Formula & System & Functional & Remark & Rice–Wang strengthening energy per antisite atom on the TiN fracture surface (positive if strengthening, negative if embrittling) [eV] \\
\hline
Si substituting for Mo at the coincidence interface of tetragonal MoSi₂(110) with Ti-terminated TiN(111) & one antisite atom per 0.71 nm², matched at 4:9 surface cells, rotated by 0.1°, TiN strained by 0.9% and 0.6% & DFT (PBEsol) & the same calculation in r2SCAN missed its lab check; an idealized interface, with no sites tried inside the TiN; the conductor would break within itself first & -0.46 \\